Calculations on Rb2(IO3)(NO3) in Cm, #8 with r²SCAN+rVV10 yield a ΔEf of -1.1 eV per atom.
With DFT (r2SCAN), we obtain for La2I in P-3m1, #164 a ΔEf of -0.8 eV per atom.